1. aqueous HO<sub>2</sub>⁻ etch step that breaks the Si-O bond of the SiO<sub>2</sub> model cluster Si(OSiH<sub>3</sub>)<sub>2</sub>F-OSiH<sub>3</sub> but not the etchant's O-O bond, 3 further explicit waters, etchant at 1 mol/L, associative path: ωB97M-V/SMD//B3LYP-D4 (remark: this method missed its lab check; the change with temperature is unreliable; another of the molecules may react from a side branch more easily) free energy of activation ΔG<sub>act</sub> (80 °C, max. rise from reactants or any prior minimum) 68.4 kJ mol⁻¹, log10 of the per-bond transition state theory rate in s⁻¹ at 80 °C in 1 M etchant 2.8
2. Si–O bond cleavage by aqueous H<sub>2</sub>PO<sub>4</sub>⁻ in the low-k organosilicate cluster model Si(CH<sub>3</sub>)<sub>2</sub>(OH)-OSi(OH)<sub>3</sub>, 3 further explicit waters, etchant at 1 mol/L, associative path: ωB97M-V/SMD//B3LYP-D4 (remark: this method missed its lab check; the change with temperature is unreliable; a lower path may exist) free energy of activation ΔG<sub>act</sub> (80 °C, max. rise from reactants or any prior minimum) 104.9 kJ mol⁻¹, log10 of the per-bond transition state theory rate in s⁻¹ at 80 °C in 1 M etchant -2.7, free energy of activation ΔG<sub>act</sub> (160 °C, max. rise from reactants or any prior minimum) 122.1 kJ mol⁻¹, log10 of the per-bond transition state theory rate in s⁻¹ at 160 °C in 1 M etchant -1.8
3. Si-N bond breaking by H2O (NH<sub>3</sub>-assisted, aqueous, Si3N4 cluster model Si(NHSiH<sub>3</sub>)F<sub>2</sub>-NHSiH<sub>3</sub>), 3 further explicit waters, etchant at 1 mol/L, associative path: ωB97M-V/SMD//B3LYP-D4 (remark: this method missed its lab check; the change with temperature is unreliable; ωB97M-V's Si-N barriers are far below those from measured etch rates) free energy of activation ΔG<sub>act</sub> (80 °C, max. rise from reactants or any prior minimum) 47.8 kJ mol⁻¹, log10 of the per-bond transition state theory rate in s⁻¹ at 80 °C in 1 M etchant 5.8
4. breaking of the Al-O bond by HBr(aq) in aluminum silicate modeled as the cluster Al(OH)<sub>2</sub>(H<sub>2</sub>O)-OSi(OH)<sub>3</sub>, 3 further explicit waters, etchant at 1 mol/L, its parts already together, a path on which the metal first binds the new group: ωB97M-V/SMD//B3LYP-D4 (remark: this method missed its lab check; the change with temperature is unreliable; the metal has fewer neighbors than in many solids, so may react far more easily than its film; the metal may hold too few waters; ωB97M-V's barriers on metals are below measured ones; forms with a further bridge, which can be much lower, were left out) free energy of activation ΔG<sub>act</sub> (80 °C, max. rise from reactants or any prior minimum) 68.8 kJ mol⁻¹, log10 of the Eyring rate constant per bond (s⁻¹) at 80 °C and 1 M preassociated etchant 2.7